{"compound": "BaAgTeCl", "space_group": "P4/nmm, tetragonal", "method": "r²SCAN+rVV10", "field gradient Vzz (Ag) [×10²¹ V/m²]": 0.90, "field gradient's asymmetry (Ag)": 0.00, "field gradient Vzz (Ba) [×10²¹ V/m²]": 0.43, "field gradient's asymmetry (Ba)": 0.00, "quadrupole coupling size (Ba) [MHz]": 2.44, "highest NQR line (Ba) [MHz]": 1.22}